Calculated properties

Within PBE0-D3(BJ)/SMD//B3LYP-D4, the aqueous cleavage of the Si-N bond of Si(OH)3-N(CH3)2 (a cluster model of SiCN) by water (3 further explicit waters, in pure water, an alternative to the lowest path found, associative path) (remark: this method missed its lab check; ωB97M-V's Si-N barriers are far below those from measured etch rates) is found to have a Gibbs energy barrier at 25 °C (largest rise from the reactants or any minimum reached first) of 51.9 kJ/mol. S-site-doped 2H-WS₂ (P63/mmc) with an atomic ratio As/(S + As) of 1.56% (5.7×10²⁰ cm⁻³) (bulk layered structure, periodically repeated neutral impurities, r2SCAN+rVV10 lattice of the pure host, spin-orbit coupling not included) was studied in r2SCAN on r2SCAN+rVV10 geometries (remark: not checked against measurements), where its band velocity relative to the undoped band's (corrected for the array's band folding, at the Fermi surface) equals 0.96, its spectral weight kept by the unfolded band (at the Fermi surface) equals 88 %, its share of the band on As (at the Fermi surface) equals 3.0 % and its share of the band on the replaced atom before doping (at the Fermi surface) equals 0.5 %. Within transition-state theory on r2SCAN+rVV10, a single Rh adatom at an A step (with a square microfacet) of Cu(111) (remark: this method missed its lab check on barriers; the adatom is metastable, as it's lower once it enters or rearranges the surface; the prefactor is assumed, and may be tenfold off) is found to have a rate per path of descending the step by exchange (25 °C) of 6.9e+10 s⁻¹. Within r2SCAN, an In atom (bonded to 6 O; 3.21 Å from the defect) at an O vacancy (charge 0; the missing O was bonded to 1 In and 2 Ga; nearest metals Ga at 1.6 Å, Ga at 1.9 Å, In at 2.0 Å, Ga at 3.2 Å and In at 3.2 Å) in a-InGaO (In:Ga = 3:1) (remark: such values missed their lab check, which had only other elements; a learned potential made the glass) is found to have a quadrupole coupling C_Q of ¹¹⁵In of -267 MHz and a field-gradient asymmetry η of 0.45. a free pair of neutral carbon and sulfur atoms (spin treatment: unrestricted, state: lowest found) was studied in scalar-relativistic r2SCAN, where its net number of unpaired spins (0.07 Å apart) equals 4, its net number of unpaired spins (0.1 Å apart) equals 4, its net number of unpaired spins (0.125 Å apart) equals 2, its net number of unpaired spins (0.2 Å apart) equals 2, its net number of unpaired spins (0.25 Å apart) equals 2 and its net number of unpaired spins (0.3 Å apart) equals 2. WSe₂ (4 layers, AbA/BaB/AcA/CaC polytype) (site letters run upward through the stack, cations lowercase and anions uppercase) was studied in LDA (remark: not checked against measurements), where its spacing between the facing atomic planes of layers 1 and 2 (from the bottom) equals 3.067 Å, its spacing between the facing atomic planes of layers 2 and 3 (from the bottom) equals 3.091 Å and its spacing between the facing atomic planes of layers 3 and 4 (from the bottom) equals 3.066 Å. MoF6 adsorbed on a full inhibitor layer of pyridine (bound by pyridine → C5H4N* + ½ H2; 4.5 per nm²) on clean TiN(100) surface (cell footprint 1.78 nm²) was studied in optB88-vdW//r2SCAN+rVV10 (remark: not checked against measurements; its electronic state is in doubt; the adsorbed precursor is ionized, so this holds only at about one per cell), where its molecular adsorption energy (negative if bound) equals -2.17 eV. an interstitial O atom at the Σ5 (210)[001] symmetric tilt boundary of fluorite-structured NiSi₂ (solute coverage of one atom per 1.30 nm²) was studied in RPBE (remark: not checked against measurements; the cut leaves faces that lie above the crystal's plain ones), where its Rice-Wang change in the work of separation per solute atom (negative if embrittling) (solute at its most stable site on either fracture surface) equals -1.07 eV. Within r2SCAN-D4//ωB97X-D3(BJ), the SiClI + Br⁻ channel of DEA to gaseous SiClBrI (remark: not checked against measurements) is found to have a thermochemical threshold energy at 0 K of -0.80 eV. Within r2SCAN, Mo (space group Im3̄m) (under equibiaxial tensile strain in the (110) plane, relaxed along the normal) is found to have a strain normal to the plane (at 0.8% biaxial strain) of -0.7 %, a strain normal to the plane (at 2% biaxial strain) of -1.8 %, a strain normal to the plane (at 4% biaxial strain) of -3.5 %, a strain normal to the plane (at 6% biaxial strain) of -5.4 %, a strain normal to the plane (at 8% biaxial strain) of -7.4 % and a strain normal to the plane (at 9.4% biaxial strain) of -9.1 %. Within r2SCAN, a germanium substitutional on nitrogen (Ge_N) in beta-Si₃N₄ (net charge -1, at the N lattice position having 3 Si atoms 1.73 to 1.74 Å away) is found to have a Bader charge of Si (one atom 1.9 Å from the defect's centre) of 2.29 e, a Bader charge of Si (one atom 2.0 Å from the defect's centre, the lower in value of 2 sorts there) of 2.29 e, a Bader charge of Si (one atom 2.0 Å from the defect's centre, the higher in value of 2 sorts there) of 2.43 e, a Bader charge of N (mean over 4 atoms 2.9 Å from the defect's centre) of -2.33 e, a Bader charge of Si (one atom 3.0 Å from the defect's centre) of 3.08 e and a Bader charge of N (mean over 2 atoms 3.0 Å from the defect's centre) of -2.34 e. Within r2SCAN-D4//ωB97X-D3(BJ), gaseous SOF (name: fluorooxosulfur) (remark: not checked against measurements) is found to have a vertical ionization energy of 10.09 eV, an adiabatic ionization energy of 9.94 eV, a vertical electron affinity of 0.78 eV and an anion vertical detachment energy of 1.36 eV. Within HSE06, polar orthorhombic (Pca21) Hf₀.₅Zr₀.₅O₂ with Mn on 6.25% of the cation sites and compensating vacancies on 3.12% of the O sites (fully relaxed, one Hf₁₅Zr₁₅Mn₂O₆₂ special quasirandom structure (SQS), single-domain, x_1 along the long axis and x_3 along P, with P referenced to fluorite) (remark: not checked against measurements) is found to have an elastic constant C11 of 334 GPa, an elastic constant C22 of 379 GPa, an elastic constant C33 of 387 GPa, an elastic constant C23 of 127 GPa, an elastic constant C13 of 102 GPa and an elastic constant C12 of 128 GPa. Within rev-vdW-DF2//r2SCAN+rVV10, the reaction Si (adatom) + Al (top layer) → Si (top layer) + Al (adatom) (an adatom's exchange into the top layer) on clean AlN(101̄0) surface (cell cross-section 1.23 nm² parallel to the surface) (remark: not checked against measurements) is found to have an activation barrier of 1.52 eV and a reverse barrier of 1.45 eV. Within LAK on r2SCAN geometries, an O atom (bonded to 2 In and 2 Zn; 3.84 Å from the defect) at an O vacancy holding one H (charge +1; as H on metal; the missing O was bonded to 1 In, 1 Ga and 2 Zn; nearest metals Ga at 1.9 Å, In at 2.3 Å, Zn at 2.6 Å, Zn at 3.1 Å and In at 3.6 Å) in glassy InGaZnO₄ (remark: such values missed their lab check; a learned potential made the glass; includes a lasting rearrangement of the glass) is found to have a quadrupole coupling C_Q of ¹⁷O of 2.54 MHz. P/W(110) (1.8 phosphorus atoms per square nanometre, energetically most favourable site) was studied in r2SCAN+rVV10 on rescaled rev-vdW-DF2 geometries (remark: the same calculation in rev-vdW-DF2 missed its lab check on pure metals), where its adsorption energy (P taken from gaseous PH3 minus 3/2 H2, negative if exothermic) equals -2.73 eV. the formation of cyclo[C(CHCH₃)CHCHCHCH]* and OH* from adsorbed ethylcyclopentadienyl and O* on Ru(0001) was studied in optB88-vdW//rev-vdW-DF2 (remark: the same calculation in rev-vdW-DF2 missed its lab check), where its activation barrier from the separately adsorbed reactants equals 1.32 eV. Cl₂ on clean Co(0001) (coverage 1.19 per nm², reacted: split into 2 × Cl (on Co), 1 Cl-Cl bond opened) was studied in rev-vdW-DF2, where its shortest bond from adsorbate Cl to surface Co equals 2.32 Å. Within r2SCAN ΔSCF, an In atom (neighbours O at 2.02, 2.11, 2.11, 2.25, 2.27 and 2.37 Å; nearest metal Ga at 2.93 Å) in amorphous In-Ga-Zn oxide (In:Ga:Zn = 1:3:6) (defect-free, quenched sample 3) (remark: not checked against measurements; a learned potential made the glass) is found to have a core-level In 3d binding-energy shift (relative to its element's mean in the defect-free film) of 0.01 eV. gaseous ZrH2 was studied in r2SCAN-D4//PBE0-D3(BJ) (remark: a ground state's spin is unsure), where its energy of the broken-symmetry singlet relative to the triplet equals 14.9 kJ/mol. The silicon self-interstitial (Siᵢ) in NiSi (space group Pnma) (after kicking one nickel atom out of its site) was studied in r2SCAN + defect scattering theory (remark: not checked against measurements; less reliable, as a host atom has left its site), where its residual resistivity in the dilute limit (averaged over directions) equals 28.6 μΩ cm per at.%, its residual resistivity in the dilute limit (along a) equals 20.8 μΩ cm per at.%, its residual resistivity in the dilute limit (along b) equals 27.4 μΩ cm per at.% and its residual resistivity in the dilute limit (along c) equals 37.7 μΩ cm per at.%. Within B3LYP-D4/C-PCM, the first transition state in the aqueous cleavage of the Si-O bond of SiF3-OSi(CH3)3 (a cluster model of a silylated oxide or low-k film) by HF with H3O⁺ (3 further explicit waters, etchant at 1 mol/L, its parts already together, associative path; at this point: Si-F forms and H transfer) is found to have a Si-O distance (bond to the leaving group) of 1.601 Å, a magnitude of the imaginary frequency of 196 cm-1, a Si-F distance (forming bond) of 2.250 Å and an angle between the forming bond and the bond to the leaving group of 84 degrees. Within r2SCAN+rVV10, BMe3 adsorbed on bare Rh(111) (1.01 intact molecules per nm²) is found to have a shortest bond from adsorbate B to surface Rh of 2.52 Å, a shortest bond from adsorbate C to surface Rh of 2.34 Å, a shortest bond from adsorbate H to surface Rh of 1.84 Å, a largest change in C-H bond length on adsorption of 0.073 Å and a largest change in B-C bond length on adsorption of 0.042 Å. Within scalar-relativistic CCSD(T), an isolated pair of neutral Si and Mn atoms (lowest electronic state found, spin-unrestricted) (remark: unlike r2SCAN's) is found to have a net number of unpaired spins (1 Å apart) of 1. Within r2SCAN, a Ga atom (neighbours O at 1.86, 1.93, 1.95, 1.96 and 2.00 Å; nearest metal Ga at 2.81 Å; 2.33 Å from the defect) at interstitial H (charge +1; as a hydroxyl; nearest metals Ga at 2.3 Å, Ga at 2.3 Å, Ga at 2.8 Å, Ga at 2.8 Å and Ga at 3.2 Å) in glassy Ga₂O₃ (remark: not checked against measurements; a learned potential made the glass; without the cell's charged background, about 0.2 eV higher per unit of positive charge; with the core hole its sign may differ) is found to have an initial-state Ga 1s binding-energy shift (relative to its element's mean in the defect-free film) of 0.54 eV and an initial-state Ga 1s binding-energy shift (relative to the same atom without the defect) of 0.64 eV. gaseous SnMe2Et (name: ethyldimethyltin) was studied in ωB97M-V without VV10//ωB97X-D3(BJ) (remark: not checked against measurements), where its mean static electronic polarizability equals 14.7 Å³. Within PBE0-D3(BJ), the gas-phase reaction BH3(CO) → BH3 + CO is found to have a B-C distance to the leaving ligand in the reactant of 1.511 Å, a total Wiberg-Mayer bond order to the leaving ligand of 1.13, a relaxed force constant of the bond that breaks of 338 N/m, a Bader charge on the leaving ligand in the reactant of -0.24 e and an electronic dissociation energy to unrelaxed fragments of 204 kJ/mol. Within scalar-relativistic r2SCAN, a free pair of neutral fluorine and selenium atoms (spin treatment: unrestricted, state: lowest found) is found to have an expectation value of S² (0.15 Å apart) of 0.75, an expectation value of S² (0.2 Å apart) of 0.75, an expectation value of S² (0.25 Å apart) of 0.76, an expectation value of S² (0.3 Å apart) of 0.75, an expectation value of S² (0.35 Å apart) of 0.75 and an expectation value of S² (0.4 Å apart) of 0.75. Within ωB97M-V/SMD//B3LYP-D4, aqueous Ge–Ge bond scission in the Ge model cluster Ge(GeH₃)(OH)₂–GeH₃ by HCl (1 M pre-complexed etchant, +3 explicit H2O, direct reaction, no adduct formed) (remark: this method missed its lab check; ωB97M-V's barriers for Ge and SiGe are far above those from measured etch rates) is found to have a gas-phase electronic part of the Gibbs energy barrier at 25 °C of 121.9 kJ/mol, a continuum solvation part of the Gibbs energy barrier at 25 °C of 2.4 kJ/mol, a zero-point part of the Gibbs energy barrier at 25 °C of -3.2 kJ/mol, a thermal enthalpy part of the Gibbs energy barrier at 25 °C of -6.7 kJ/mol and an entropic (-TΔS) part of the Gibbs energy barrier at 25 °C of 15.0 kJ/mol. Within PBEsol, tetragonal P42/nmc Hf₀.₅Zr₀.₅O₂ with Ba substituting 3.12% of the cation sites and charge-compensating vacancies on 1.56% of the O sites (coherent with the (001) plane of the polar phase at +1% biaxial strain, in its own most stable orientation, one SQS supercell (Zr₁₆Hf₁₅BaO₆₃)) (remark: not checked against measurements; the tetragonal cell is distorted, and is tetragonal only on average) is found to have a shortest edge of the pseudocubic cell of 5.088 Å, a middle edge of the pseudocubic cell of 5.095 Å and a longest edge of the pseudocubic cell of 5.315 Å. Within HISS, a nickel substitutional on silicon (Ni_Si) in zinc-blende Si₀.₅Ge₀.₅ (space group F4̄3m) (ordered compound, not a random alloy, M_tot(q = -1) = 1 μB, M_tot(q = -2) = 2 μB) (remark: the spin is unsure) is found to have a mass-weighted displacement ΔQ between the charge states (-1/-2) of 2.37 amu^½ Å and a largest displacement of an atom between the charge states (-1/-2) of 0.10 Å. The reaction O-SiMe2(NMe2)* + H2O → O-SiMe2(OH)* + HNMe2 (co-reactant's ligand exchange; following O-H* + SiMe2(NMe2)2 → O-SiMe2(NMe2)* + HNMe2; the grafted Si is bonded to one O of the surface) on α-cristobalite SiO₂(101) surface with a single-silanol density of 4.9 nm⁻² (cell cross-section 1.63 nm² parallel to the surface) was studied in r2SCAN+rVV10, where its length of the new Si-O bond in the product equals 1.69 Å and its length of the new H-O bond in the product equals 0.97 Å.